formula	system	functional	remark	ΔE_rxn (separated reactants → separated products) [eV]	E(adsorbed products before desorption) − E(separated reactants) [eV]	ΔE_des (gaseous product) [eV]
α-cristobalite SiO2(101) with 4.9 single silanols per nm²	reaction O-SiH2I* + H2O2 → O-SiHI(OH)* + H2O (oxidant's insertion; following O-H* + SiH2I2 → O-SiH2I* + HI; the grafted Si is bonded to one O of the surface), 1.63 nm² cell	HSE06-D3(BJ)//r²SCAN+rVV10 with a CCSD(T) cluster correction	not checked against measurements; other bonds change too	-5.07	-5.76	0.69